DFT results

Within HSE06@PBE, trigonal GeSi [No. 156] (+0.5% [1-100] uniaxial strain) is found to have a calculated direct gap E_g,dir of 1.107 eV.

Within SCAN, Gd2O2Se [P-3m1] is found to have a magnetization M of 2.80 μB per atom.

Within DFT (r2SCAN), SiO2 [P6222] is found to have a structural energy difference relative to the P3221 form of 13.16 meV/atom.

Within PET-MAD-S 1.6 (machine-learned potential), hexagonal CuIr [No. 187] (-2.25% [1-100] uniaxial strain) is found to have a strain energy of 7.136 meV/atom and an applied uniaxial stress (σ > 0 for tension) of -7.847 GPa.

Within rev-vdW-DF2, monoclinic As2B5InN4 [No. 8] (remark: doubtful: the cell's symmetry or starting geometry may have kept it from a lower structure) is found to have a mean atomic volume of 13.7 A^3/atom.

Within PET-OMAD-S (machine-learned potential), CdHg4Se5 [I-4m2] is found to have a formation energy from the elements of -0.27 eV/atom.

tetragonal NbO6Pb2Sn [No. 99] was studied in rSCAN, where its DOS within ~0.2 eV of E_F equals 0.257 states/eV per atom.

Within DFT (PBEsol), monoclinic HfO8Ta2Ti [No. 6] (at a pressure of 8 GPa) is found to have a mean atomic volume of 11.2 A^3/atom.

Within SevenNet-0+D3(BJ) (machine-learned potential), monoclinic Be3O3SeZn [No. 6] (-0.75% [100] uniaxial strain) is found to have a mean atomic volume of 11.1 A^3/atom.

trigonal Cu2O4SnZn [No. 164] was studied in MACE-MPA-0 (machine-learned potential) (remark: without LO-TO splitting), where its ω_max(Γ) equals 658 1/cm.

CrMoN2 [Pmm2] was studied in PET-OMat-S (machine-learned potential), where its mean atomic volume equals 9.2 A^3/atom.

Within DFT (PBE), orthorhombic AsCaNaO4 [No. 62] (ε_biax = +1.5% in the (001) plane) is found to have a largest O–ligand distance in the first coordination shell of 1.731 Å and a strain component in the direction normal to (001) of -1.065 %.

orthorhombic selenium [No. 51] was studied in DFT (PBEsol), where its DOS within ~0.4 eV of E_F equals 0.497 states/eV per atom.

Pd3P2S8 [P-3m1] was studied in PBE+D3(BJ), where its m_e* equals 1.09 m₀.

Mg2GeSiN4 [Pc] (+1.6% uniaxial strain along [100]) was studied in HSE06@PBE, where its calculated VBM–CBM gap equals 4.71 eV.

Within RPBE, rhombohedral MgO2Zn [No. 166] (ε_biax = +2% in the (0001) plane) is found to have a m_e* of 0.25 m₀.